At the r²SCAN+rVV10 level, Te(iPr)2 adsorbed on hydroxylated α-Al2O3(0001), with 15.3 bridging OH per nm² (coverage 0.73 per nm², intact) shows an adsorbate charge state from Bader charge analysis (net charge, electron gain negative) of 0.04 e and a change in vacuum level on adsorption of -0.06 eV.
At the rev-vdW-DF2 level, H adatom on Rh(111) precovered with 9.9 CO per nm² (1.01 nm² cell) shows a sum of net atomic Bader charges over the adsorbate of -0.13 e, a work function shift upon adsorption of -0.12 eV and a highest harmonic vibrational frequency of the adsorbate of 1149 cm⁻¹.
At the rev-vdW-DF2 level, CH₃N(CH)CH₂CN(CH)CH₃ on Al/Co-terminated CoAl(110) shows a sum of net atomic Bader charges over the adsorbate of -1.42 e, a work-function difference between the surface with and without the adsorbate, one adsorbate per 0.91 nm² of -1.70 eV and a highest harmonic vibrational frequency of the adsorbate of 3054 cm⁻¹.
According to rev-vdW-DF2, adsorbed CH₃CH₂CH on the silicon-terminated (210) surface of TiSi (indexed with b < c < a) has a sum of net atomic Bader charges over the adsorbate of -1.14 e, a work-function difference between the surface with and without the adsorbate, one adsorbate per 0.97 nm² of -0.51 eV and a highest harmonic vibrational frequency of the adsorbate of 3017 cm⁻¹.